Calculated properties

[LAK on r²SCAN geometries] amorphous In-Zn oxide (In:Zn = 1:3), O atom (bonded to 1 In and 2 Zn; to 1 In and 3 Zn without the defect; 3.62 Å from the defect) at an O vacancy (charge +2; the missing O was bonded to 4 Zn; nearest metals Zn at 1.5 Å, Zn at 1.9 Å, Zn at 2.8 Å, Zn at 2.9 Å and Zn at 3.0 Å) (remark: such values missed their lab check; a learned potential made the glass; includes a lasting rearrangement of the glass; the sign means little, as η is near 1): ¹⁷O C_Q = -3.26 MHz
[rev-vdW-DF2] hydroxylated α-cristobalite SiO2(101) (single silanols, 4.9 OH/nm²), band of the antisymmetric Mo-Cl stretch of Cl bonded to Mo (one mode per cell) at the reacting site before the step O-MoCl4* + H2S → O-MoCl3(SH)* + HCl (earlier: MoCl5 binds at O-H and loses Cl as HCl), computational cell 1.6 nm² in area (remark: such values missed their lab check in r2SCAN+rVV10): harmonic frequency = 421 cm^-1
[PBEsol on rescaled r²SCAN geometries] ditantalum carbide (P-3m1, No. 164), N interstitial (N_{i}), NH3/H2 atmosphere at 1 bar per gas, in the absence of compound formation (remark: not checked against measurements; beyond the dilute limit, so only a formal value): base-10 logarithm of the solid solubility of nitrogen at 100 °C in atoms per matrix atom = 10.6, base-10 logarithm of the solid solubility of nitrogen at 400 °C in atoms per matrix atom = 6.2, base-10 logarithm of the solid solubility of nitrogen at 800 °C in atoms per matrix atom = 4.3
[LAK on r²SCAN geometries] amorphous InGaZnO4, O atom (neighbours Zn at 1.88 Å (which has 4 O), Ga at 1.89 Å (5 O), Ga at 1.96 Å (5 O); 2.8 Å from the defect) at interstitial H (charge -1; as H on metal; nearest metals Zn at 1.6 Å, In at 1.9 Å, Zn at 2.5 Å, Ga at 3.5 Å and Ga at 3.5 Å) (remark: such values missed their lab check; a learned potential made the glass; usually not the lowest form at this charge): ¹⁷O C_Q = 4.46 MHz, electric field gradient asymmetry parameter = 0.24